Calculated properties

We ran ωB97M-V with measured sublimation enthalpies and rev-vdW-DF2's formation energy of the solid on the reaction 2 Ni(acac)2(g) + 7 Al(CH3)3(g) → Ni2Al3(s) + 4 Al(acac)(CH3)2(g) + 13/4 C2H4(g) + 13/2 CH4(g) (acac: acetylacetonate) (remark: this method missed its lab check) and found that its ΔH_rxn(298 K) is -13.11 eV.

We ran HISS on a Si vacancy near the interface of ZrO2/SiO2 on Si(001) (1.7 Å into the Si from interface 1, the upper (001) face of Si against SiO2, at a site bonded to 4 Si) (remark: one site in one model; a nearby site is lower; a lower state of another sort isn't counted; the defect moves or rebonds away from this site; includes a wider rearrangement of the stack; the same calculation in HSE06 missed its lab check) and found that its effective U for charge state +1 is 0.68 eV and its effective U for charge state 0 is 0.14 eV.

When Pd on In's site in InAl3As4 [P-43m] (an ordered alloy, in the growth that favours it most, with chemical potentials relative to the elements of -0.75 eV for Pd and -0.64 eV for In) is calculated with r2SCAN with HSE06 band edges (remark: an unsure finite-size correction; not checked against measurements), the formation energy E_f of the defect with charge -3 for a Fermi level at the top of the valence band is 6.97 eV.

We ran ωB97M-V/SMD//B3LYP-D4 on Si-H bond scission in Si(OSiH3)(SiH3)2-H by water, helped by NH3, in aqueous solution (cluster model of native silicon oxide) (3 further explicit waters, etchant at 1 mol/L, associative path) (remark: this method missed its lab check) and found that its Gibbs energy change ΔG for forming the prereaction complex from the separated reactants at 25 °C is 30.6 kJ/mol, its ΔG at 25 °C from the separated reactants to the first transition state (Si–O bond formation with hydrogen transfer) is 45.9 kJ/mol, its Gibbs free energy change for forming the intermediate adduct from the separated reactants at 25 °C is 38.1 kJ/mol, its ΔG‡ of TS2 (Si–H scission with H transfer, 25 °C) measured from the separated reactants is 67.4 kJ/mol and its ΔG(separated reactants → product complex) at 25 °C is -57.0 kJ/mol.

We ran hybrid DFT (HSE06) on a molybdenum atom occupying a cadmium lattice site in CdTe (net spin 3 μB at charge +1 and 4 μB at charge 0) (remark: from an extrapolated curve; such barriers missed their lab check, and real ones can be far lower) and found that its classical electron capture barrier at charge +1 from the configuration coordinate diagram is 0.10 eV and its classical hole-capture energy barrier from the crossing of the configuration-coordinate curves, initial charge 0 is 0.27 eV.

We ran r2SCAN ΔSCF on r2SCAN+rVV10 geometries on a surface Ge atom (bonded to Si and 2 Ge, and to C of the adsorbate; 0.5 Å below the adsorbate-free surface's top heavy atom) beside intact adsorbed C2H4 on clean p(2×2)-reconstructed Si0.5Ge0.5(100) surface with asymmetric dimers (coverage 0.82 per nm²) (remark: one random arrangement of the alloy; a 3p hole stands in for the 3d one) and found that its EB(Ge 3d5/2) (adsorbate-free surface E_vac = 0, calibrated to one experimental line) is 33.89 eV, its ΔBE(Ge 3d5/2) vs. the substrate peak is -0.03 eV, its initial-state part of BE(Ge 3d5/2) − BE(substrate Ge 3d5/2) is -0.09 eV and its final-state contribution to the Ge 3d5/2 core-level shift relative to the substrate peak is 0.06 eV.

When SiHI2 adsorbed on silicon-terminated PtSi(011) (lattice axes b < a < c) with a precoverage of 15.8 Si per nm² (1.58 nm² cell) is calculated with rev-vdW-DF2 (remark: the surface itself rearranges; the search may have missed a lower arrangement of the layer), the adsorbate net charge from Bader charge analysis is -0.19 e, the change in work function due to adsorption is 0.14 eV and the highest harmonic vibrational frequency of the adsorbate is 2139 1/cm.

We ran HSE06 on r2SCAN geometries on an O atom (bonded to 2 Ga and 1 Zn; 2.99 Å from the defect) at an O vacancy holding one H (charge +1; as H on metal; the missing O was bonded to 2 Ga and 1 Zn; nearest metals Ga at 1.6 Å, Zn at 1.9 Å, Ga at 2.1 Å, Zn at 3.4 Å and Zn at 3.7 Å) in gallium zinc oxide (amorphous, 2 Ga per 1 Zn) (remark: such values missed their lab check; a learned potential made the glass) and found that its ¹⁷O quadrupole coupling constant (C_Q) is 5.64 MHz.

We ran harmonic transition-state theory on RPBE//rev-vdW-DF2 on the reaction CH2CHCHC* → CHCHCHC* + H* on Ni/Si-terminated NiSi(010) (axes b < a < c) and found that its lg(k_fwd/s⁻¹) at 200 °C is 4.5, its lg(k_fwd/s⁻¹) at 300 °C is 6.1 and its lg(k_fwd/s⁻¹) at 400 °C is 7.1.

When an ordered alloy with C on 1 of 8 Al sites in AlN [P63mc] (wurtzite structure, neutral Al7CN8 cell of symmetry Cm, in shear on (10-10) along [-12-10], other stresses relaxed) is calculated with DFT (r2SCAN) (remark: the cell distorts with no load, and only one orientation of that was followed), the elastic strain energy per atom at a shear strain of 1.4% is 0.7 meV per atom, the elastic strain energy per atom at a shear strain of 3.5% is 4.0 meV per atom, the elastic strain energy per atom at a shear strain of 7% is 15.9 meV per atom, the elastic strain energy per atom at a shear strain of 10.5% is 34.9 meV per atom, the elastic strain energy per atom at a shear strain of 14% is 59.9 meV per atom and the elastic strain energy per atom at a shear strain of 17.5% is 89.2 meV per atom.

When a neutral Sc atom on Al's site in clean AlN(11-20) (1.07 nm² cell) is calculated with r2SCAN+rVV10, the mean length of the Sc atom's bonds to the host (in the top atomic layer) is 2.03 Å, the mean length of the Sc atom's bonds to the host (in the second atomic layer) is 2.06 Å, the mean length of the Sc atom's bonds to the host (in the third atomic layer) is 2.06 Å, the mean length of the Sc atom's bonds to the host (in the fourth atomic layer) is 2.05 Å and the mean length of the Sc atom's bonds to the host (in the fifth atomic layer) is 2.05 Å.

When an O vacancy holding one H (charge 0; as H on metal; the missing O was bonded to 1 In, 1 Ga and 2 Zn; nearest metals Ga at 1.9 Å, Zn at 2.0 Å, Zn at 2.3 Å, In at 2.8 Å and Ga at 3.6 Å) in In-Ga-Zn oxide (amorphous, 1:3:6 metal atomic ratio) is calculated with HSE06 on r2SCAN geometries (remark: not checked against measurements; a learned potential made the glass; it may ionize in a larger cell; this form is never the stable one in HSE06), the standard deviation of the complete electron paramagnetic resonance line shape from hyperfine coupling to indium, gallium and hydrogen nuclei is 642.7 mT, the rms width of the whole ESR spectrum from In, Ga and H hyperfine coupling with the dominant nucleus omitted is 6.6 mT and the participation ratio (PR) of the spin density as a fraction of a roughly 150-atom cell is 0.029.

We ran HSE06 ΔSCF on r2SCAN+rVV10 geometries on a Cl atom (in Cl2HSi; bonded to Si, and to La of the surface; one of 2 alike) of reacted SiHCl3 (split into Cl2HSi (on La and O) and Cl (on La)) on clean (0001) surface of hexagonal La2O3 (coverage 0.83 per nm²) (remark: not checked against measurements; other products may be lower; a little less sure, as it converged slowly) and found that its Cl 2p3/2 BE shift (reference: Cl attached to Si in SiHCl3 vapor) is -1.83 eV.

We ran rev-vdW-DF2//r2SCAN+rVV10 on the reaction GeCl2(g) + Cl* → GeCl3* (insertion in a surface bond) at a surface Sn atom next to Ge on Cl-covered Ge(001)-2×1 (2.56 nm² cell) (remark: not checked against measurements) and found that its activation barrier relative to the adsorbed state is 0.42 eV, its ETS relative to separated reactants is 0.01 eV, its reverse barrier is 0.47 eV and its Ea,overall (largest energy increase from any state to a later one) is 0.42 eV.

When the gas-phase dissociative electron attachment e⁻ + AsMe2(NEtMe) → AsMe(NEtMe) + CH3⁻ is calculated with r2SCAN-D4//ωB97X-D3(BJ) (remark: not checked against measurements), the 0 K thermochemical threshold energy is 2.47 eV.

When an oxygen vacancy in a stack of (001)-oriented monoclinic HfO2 between two TiN(111) electrodes (7.3 Å from the electrode's outer plane at interface 2, in the monoclinic HfO2, at a site bonded to 3 Hf, 6.3×10¹³ per cm²) is calculated with DFT (r2SCAN) (remark: one site in one model), the defect charge state q at the Fermi level of the electrode is 0.00 e, the defect-to-electrode electron transfer (Bader charge analysis) is 0.03 and the shortest distance across the vacancy, Hf-Hf is 3.33 Å.

When the O primary knock-on atom (PKA) in Si2N2O (sinoite structure, axes c < b < a, bonded to 2 Si, 200-atom cell at 0 K, kicked about 3° off the line of one of its bonds, towards that neighbour, 3° from pointing at a bonded neighbour, 84° from the c axis, on a line that passes 0.1 Å from the Si atom 1.6 Å ahead, one trajectory after a recoil of 51.4 eV) is calculated with r2SCAN molecular dynamics (remark: the pseudopotentials are a few % off in the closest collision), the distance between the recoiling atom and its original site 312.28 fs into the recoil is 4.13 Å.

When the reaction NiCp(NO)* → Ni(cyclo[CCHCHCHCH])(NO)* + H* on Ni-terminated δ-Ni2Si(100) (axes b < a < c) precovered with 7.6 H per nm² (1.05 nm² cell) is calculated with optB88-vdW//rev-vdW-DF2 (remark: the same calculation in rev-vdW-DF2 missed its lab check on clean surfaces' barriers; the barrier may be too high, as the path starts above the reactants' lowest state; the layer rearranges into a higher form than its reference, and a lower one may exist), the ETS relative to the gas-phase reactant is -0.63 eV and the ΔETS relative to the clean surface (gas-phase reference for both) is 1.03 eV.

We ran r2SCAN + Kubo-Greenwood on PBEsol geometries on Co randomly substituted for Al in Al [Fm-3m, no. 225] (12.0 per 100 lattice sites, begun with parallel moments, atoms at rest, averaged over directions) (remark: this functional tends to overestimate metals' moments) and found that its ρ0↑ (↑ = spin parallel to the starting moments) is 77 μΩ cm and its ρ0↓ (↓ = spin antiparallel to the starting moments) is 110 μΩ cm.

When a 5-atom Sn cluster on bare RuO2(110) (unreacted with the surface) is calculated with r2SCAN+rVV10 (remark: this method missed its lab check; the slab's magnetism may be an artefact), the heaped or upright form energy, taken relative to the flat-lying form is 1.38 eV.

When the transition state for diffusion of F into the Si-terminated Mo3Si(110) surface (the most weakly bound atom of an adsorbed layer of 10.3 F atoms/nm² (7 per cell), with the others left on the surface, between its most stable site up to 2.15 Å deep and that 2.15 to 4.3 Å deep) is calculated with rev-vdW-DF2, the lower frequency of the two F modes orthogonal to the reaction coordinate in a rigid host is 483 1/cm and the F vib. freq. (fixed host, higher of 2 modes ⊥ to path) is 494 1/cm.

When dissolved Ag in HfC [Fm-3m] (rich limits set by the pure elements or spontaneous vacancies, ignoring other compounds) is calculated with PBEsol on r2SCAN geometries (remark: the same calculation in r2SCAN missed its lab check), the equilibrium activation energy for diffusion by the C vacancy mechanism, relative to its most stable site (Hf-rich limit) is 3.52 eV and the C-rich equilibrium activation enthalpy of diffusion via V_C, with its most stable site as the zero of energy is 4.73 eV.

When W_Ga + H near the interface of amorphous HfO2 on amorphous InGaZnO4 (1.4 Å into the amorphous InGaZnO4 from interface 1) is calculated with TASK (remark: one site in one model; the glass itself may hold the carrier; includes a wider rearrangement of the stack; an unsure charge correction; not checked against measurements), the (+4/+2) charge transition level above the a-InGaZnO4 VBM is 2.47 eV.

We ran ωB97M-V//ωB97X-D3(BJ) on gas-phase ligand exchange between SiHCl3 and BBr3 to form SiBrCl3 and BHBr2 and found that its Eckart κ(T) for the highest transition state at T = 100 °C is 1, its Eckart κ(T) for the highest transition state at T = 200 °C is 1, its Eckart κ(T) for the highest transition state at T = 300 °C is 1 and its Eckart κ(T) for the highest transition state at T = 400 °C is 1.

When rock salt-type GaN:Be,Sn (12.5% Be, 12.5% Sn, relative to all cations) (stress-free, one quasi-random Ga36Be6Sn6N48 cell) is calculated with HSE06 on r2SCAN+rVV10 geometries (remark: this method missed its lab check), the theoretical band gap Eg (counting any defect levels) is 2.34 eV.

When a Ga atom (bonded to 4 O at 1.83 to 1.91 Å) in amorphous In-Ga oxide (In:Ga = 1:2) (defect-free, quenched sample 7) is calculated with LAK on r2SCAN geometries (remark: such values missed their lab check; a learned potential made the glass), the ⁷¹Ga quadrupolar coupling constant C_Q is 16.7 MHz.

We ran PW6B95-D3(BJ)//ωB97X-D3(BJ) on the insertion reaction GeCl4 + SiHCl → GeCl3SiHCl2 in the gas phase (remark: the same calculation in ωB97M-V missed its lab check on activation energies) and found that its singlet TS enthalpy relative to isolated reactants (T = 298 K) is -7.5 kJ/mol.

We ran ωB97M-V/SMD//B3LYP-D4 on H3O⁺-promoted hydrolysis of the Si–H bond of Si(OH)3-H in aqueous acid (3 further explicit waters, etchant at 1 mol/L, associative path) (remark: this method missed its lab check; a structure keeps a stray imaginary mode; probably too high, as the hydronium must stay beside the bond) and found that its second-step (H transfer) transition-state electronic energy relative to the reactants at infinite separation is 2.4 kJ/mol and its product complex (PC) electronic energy relative to infinitely separated reactants is -89.1 kJ/mol.

We ran LDA on r2SCAN+rVV10 geometries on a free-standing (001) film of 6 cation layers cut from polar orthorhombic (Pca21) ZrO2 (polar axis c, 1×2 cell, with 2 × (OH⁻ added on the positive face and H⁺ added on the negative face), doped with 1 Ce for Zr per 53 Å² cell, dopants in the outermost cation layer at the polarization's negative face) (remark: the same calculation in r2SCAN+rVV10 missed its lab check) and found that its Ce segregation energy relative to the film center, negative when favorable is -0.649 eV per Ce.

When interstitial H in the near-interface region of a pseudomorphic In0.5Ga0.5P/GaAs(001) heterostructure (7.1 Å into the GaAs from interface 1, bonded to 1 As + 1 Ga at charge +1, bonded to 1 Ga at charge -1) is calculated with HISS (remark: one site in one model; shallow levels aren't counted), the equilibrium charge state with EF = E_VBM of GaAs is 1 e and the stable charge state for the Fermi level at the GaAs conduction band minimum is -1 e.

When diffusion of Sn along the coincidence interface between Rh(111) and Ti-terminated TiN(111) (matched at 16:13 surface cells, rotated by 13.9°, TiN strained by -0.4% and -0.4%) is calculated with DFT-PBEsol (remark: the same calculation in r2SCAN missed its lab check; an idealized interface; metastable, as the host can rebuild around the defect), the activation energy for diffusion along [-101] (including any defect formation energy) is 3.38 eV, the activation energy for diffusion along [1-21] (including any defect formation energy) is 3.38 eV, the activation energy in the easiest direction minus the bulk value is -0.37 eV and the activation energy in the easiest direction minus the bulk value, plus the segregation energy is -0.59 eV.

We ran HSE06-D3//r2SCAN+rVV10 on Ta(NtBu)(NEt2)3 adsorbed on Ge(100)-(2×1), with one H on each dimer atom (coverage 0.39 per nm², intact) (remark: not checked against measurements) and found that its electronic adsorption energy ΔE_ads, exothermic negative is -1.03 eV.